Within GGA-PBEsol, In4AlGaN6 in Pm is found to have a bulk elastic modulus of 151 GPa.